Computed values

formula, space group, theory, bare intraband plasma frequency ħω_p [eV], smallest eigenvalue of the unscreened plasma frequency tensor [eV], energy of the lowest plasmon mode [eV], αs (opaque sample) [%], luminous transmittance of a 10 nm thick film [%], width of the energy range where the principal components of Re ε differ in sign [eV]
Ca₂PdSi₃, "Fmmm, no. 69", r2SCAN, 3.27, 2.21, 14.28, 56, 35, 0.00